First-principles data

(101)-oriented alpha-cristobalite SiO2 with 4.9 Q3 Si-OH surface sites per nm², band of the Hf-N stretch of N bonded to two C and Hf (mixed with the skeletal bend at N bonded to two C and Hf; the lower in wavenumber of 2 such; one mode per cell) at the reacting site before the step O-Hf(C5H5)(NMe2)2* → O-HfH(C5H5)(NMe2)* + MeN=CH2 (earlier: HfCp(NMe2)3 binds at O-H and loses NMe2 as HNMe2), computational cell 1.6 nm² in area / r2SCAN+rVV10 (remark: not checked against measurements) / infrared intensity (per cell, field normal to the surface): 0.3 km/mol